| compound | space group | case | functional | remark | γ_surf [J/m²] |
|---|---|---|---|---|---|
| (100)-oriented tetragonal CaRh2GeP surface | I4mm, no. 107 | 10.1 Å thick | r2SCAN meta-GGA | - | 1.40 |
| InGa4As4Sb | Imm2 | (100) surface, 6.2 Å film | N12 | doubtful: it includes the strain energy of another functional's geometry | 0.54 |
| (010)-oriented monoclinic Ba2Pt2In surface | C2/c, no. 15 | 6.2 Å thick | DFT (PBEsol) | - | 0.79 |
| Ti5Co4Al | P4/mmm | (101) surface, 8.5 Å film | PET-OMat-S (machine-learned potential) | - | 2.12 |
| (101)-oriented tetragonal Ta5WRu4 surface | P4/mmm, no. 123 | 9.4 Å thick | r2SCAN meta-GGA | - | 2.99 |
| Ni4Cu5 | I4/mmm | (110) surface, 10.5 Å film | r2SCAN+rVV10 | doubtful: it includes the strain energy of another functional's geometry | 2.67 |
| (10-11)-oriented rhombohedral calcium hafnate surface | R-3, no. 148 | 9.1 Å thick | OFR2 | doubtful: it includes the strain energy of another functional's geometry | 1.42 |
| (110)-oriented orthorhombic InGaAlP3 surface | Cmc2_1, no. 36 | 7.7 Å thick | HISS | doubtful: it includes the strain energy of another functional's geometry | 0.81 |
| (110)-oriented monoclinic gallium tantalate surface | C2/m, no. 12 | 3.6 Å thick | r2SCAN meta-GGA | - | 0.81 |
| (11-20)-oriented hexagonal BaNi2Si surface | P6_3/mmc, no. 194 | 10.0 Å thick | HSE12 | doubtful: it includes the strain energy of another functional's geometry | 1.00 |
| (11-20)-oriented rhombohedral copper aluminum diselenide surface | R3m, no. 160 | 5.9 Å thick | r2SCAN+rVV10 | - | 0.49 |
| Ta5Sn | Cmmm | (010) surface, 6.8 Å film | DFT (PBEsol) | - | 3.27 |
| (001)-oriented orthorhombic NiAu6Cu5 surface | Immm, no. 71 | 17.9 Å thick | r2SCAN meta-GGA | - | 1.27 |
| (0001)-oriented rhombohedral NiGeO3 surface | R-3, no. 148 | 13.6 Å thick | DFT (PBEsol) | - | 0.83 |
| Mg2ScPd | F-43m | (110) surface, 9.4 Å film | HSE06 hybrid DFT | doubtful: it includes the strain energy of another functional's geometry | 0.87 |
| (110)-oriented tetragonal In3Te surface | P4/mmm, no. 123 | 13.9 Å thick | WC | doubtful: it includes the strain energy of another functional's geometry | 0.34 |
| (010)-oriented monoclinic RbVCl6 surface | C2/m, no. 12 | 13.8 Å thick | r2SCAN meta-GGA | - | 0.06 |
| (11-20)-oriented rhombohedral FePd3 surface | R-3m, no. 166 | 5.4 Å thick | PBEsol+SOC | doubtful: it includes the strain energy of another functional's geometry | 2.03 |
| (110)-oriented tetragonal Co4CuAl5 surface | P4/mmm, no. 123 | 8.0 Å thick | HSE12s | doubtful: it includes the strain energy of another functional's geometry | 2.20 |
| (110)-oriented tetragonal Sc2InAlN4 surface | P4/mmm, no. 123 | 11.1 Å thick | DFT-LDA | doubtful: it includes the strain energy of another functional's geometry | 1.15 |
| (11-20)-oriented hexagonal CaZnPH surface | P6_3mc, no. 186 | 6.0 Å thick | r2SCAN meta-GGA | - | 0.83 |
| Ni2CuAl | I-4m2 | (100) surface, 3.6 Å film | SevenNet-l3i5 (machine-learned potential) | - | 1.90 |
| (10-10)-oriented hexagonal RhIn2 surface | P-62m, no. 189 | 12.8 Å thick | HISS | doubtful: it includes the strain energy of another functional's geometry | 1.08 |
| PbTiO3 | C2/m | (010) surface, 5.7 Å film | r2SCAN meta-GGA | - | 0.70 |
| (010)-oriented orthorhombic Ta3Mo surface | Immm, no. 71 | 4.6 Å thick | DFT (PBEsol) | - | 2.76 |
| (010)-oriented orthorhombic K2CuNbSe4 surface | Fddd, no. 70 | 6.7 Å thick | BEEF-vdW | doubtful: it includes the strain energy of another functional's geometry | 0.26 |
| (001)-oriented tetragonal LaPd4Ge2 surface | P4_2/mnm, no. 136 | 5.9 Å thick | DFT (PBEsol) | - | 1.52 |
| Pt6Cu5Al | Cmmm | (010) surface, 5.9 Å film | EAM (force field) | - | 2.47 |
| (100)-oriented orthorhombic Ga5P2Sb3 surface | Imm2, no. 44 | 4.1 Å thick | DFT (PBEsol) | - | 0.51 |
| La2O3 | R-3c | (0001) surface, 7.7 Å film | PBEsol+D3(BJ) | doubtful: it includes the strain energy of another functional's geometry | 1.53 |
| (110)-oriented tetragonal Sc3Zn2Ga surface | P4/mmm, no. 123 | 4.7 Å thick | HSE06 hybrid DFT | doubtful: it includes the strain energy of another functional's geometry | 1.41 |
| (100)-oriented orthorhombic Mg2Pd5Al surface | Pbam, no. 55 | 10.8 Å thick | PET-OMat-S (machine-learned potential) | - | 1.37 |